Task: estimate the HSE12s result for the (010) surface of Zr2Ru3PdSi3 (Amm2) (21.7 Å film) (remark: doubtful: it includes the strain energy of another functional's geometry).
Answer: surface energy σ 2.53 J/m²

Q: What does hybrid DFT (HSE06) give for the (110) surface of Bi3SbS6 (Cmc21) (8.5 Å film)?
A: The surface energy σ is 0.12 J/m².

Task: estimate the PET-OMAD-S (machine-learned potential) result for the (10-10) surface of YPd2Si (P63/mmc) (11.0 Å film).
Answer: surface energy σ 1.75 J/m²

Q: What does optB88-vdW give for the (110) facet of NiMoO4 (nickel molybdate) (No. 63) (4.7 Å film) (remark: doubtful: it includes the strain energy of another functional's geometry)?
A: The surface energy σ is 0.77 J/m².

Task: estimate the r2SCAN+D3(BJ) result for the (11-20) surface of MgScCu2Ga2 (P-3m1) (4.2 Å film).
Answer: surface energy σ 1.62 J/m²

Q: What does DFT (PBEsol) give for the (100) facet of Sr4PbSe5 (No. 87) (9.8 Å film)?
A: The surface energy σ is 0.50 J/m².

Q: What does DFT (r2SCAN) give for the (001) surface of YNi2Zn (Pmma) (13.0 Å film)?
A: The surface energy σ is 0.98 J/m².

Q: What does SG4 give for the (11-20) facet of V2ZnN (No. 166) (7.1 Å film) (remark: doubtful: it includes the strain energy of another functional's geometry)?
A: The surface energy σ is 2.56 J/m².

Task: estimate the DFT (PBEsol) result for the (001) facet of Sc3GeS2 (No. 71) (16.7 Å film).
Answer: surface energy σ 1.21 J/m²

Task: estimate the DFT (PBEsol) result for the (010) facet of Si2CGe (No. 12) (3.5 Å film).
Answer: surface energy σ 0.69 J/m²

Q: What does DFT (r2SCAN) give for the (100) facet of Mn4RhCo3 (No. 139) (6.1 Å film)?
A: The surface energy σ is 2.22 J/m².

Task: estimate the hybrid DFT (HSE06) result for the (010) facet of Cd2HgZn2S5 (No. 8) (6.0 Å film).
Answer: surface energy σ 0.40 J/m²